First-principles data

Compound; Symmetry; Method; V/N [A^3/atom]
stannite-type Cu2ZnSiTe4; -; r²SCAN; 26.6
SrAg2Te2; I4/mmm; GGA-PBEsol; 26.5
Au4 Ca1 Pd1; Amm2; BEEF-vdW; 21.4
In3 N7 Sc4; R3m; HSE12s; 11.7